DFT results

At the MACE-MPA-0 (machine-learned potential) level, orthorhombic magnesium titanium oxide (MgTi₂O₄) (#63) shows a highest zone-centre vibration of the computed cell of 568.0 cm⁻¹. According to HSE, Ti3N2O3 (Cmcm) has a volume of 11.3 Å³ per atom. At the HSE level, orthorhombic intermetallic TiPdIn (#63) (remark: doubtful: it includes the strain energy of another functional's geometry) shows an energy of formation of -0.56 eV per atom. At the BEEF-vdW level, orthorhombic MgLuNO (#51) shows a volume of 14.1 Å³ per atom. At the LDA level, trigonal gallium indium antimonide (GaIn₂Sb₃) (#156) shows an energy of formation of -0.08 eV per atom. According to r²SCAN, tetragonal MgInBr₂Cl (#123) (+1% uniaxial strain along [110]) has a lowest optical phonon at the zone centre (negative if imaginary) of -31.50 cm⁻¹. According to HISS, Y2Zn6Mg (P-3m1) has a theoretical band gap of 0.00 eV. At the r2SCAN+D3(BJ)-ATM level, YNbO4 (P2/c) shows a mean electron mass of 1.98 electron masses. According to GGA-PBEsol, Sc3Te (Cmcm) has an elastic Debye temperature of 331.4 K. At the PBEsol+U level, orthorhombic intermetallic Gd₃Pd₂Rh₄In₃ (#44) shows a density of states within about 0.4 eV of the Fermi level of 0.560 states/eV per atom, a spin polarisation near the Fermi level of 4.72 % and a largest spin moment on one atom of 6.921 μB. At the LDA level, cubic magnesium gold nitride (Mg₃AuN) (#221) shows a density of states within about 0.2 eV of the Fermi level of 0.272 states/eV per atom. According to HSE, trigonal zirconium manganese oxide (ZrMn₂O₆) (#162) (at 7.5 GPa) (remark: not the ground state; without LO-TO splitting) has a top optical phonon of 813 cm⁻¹.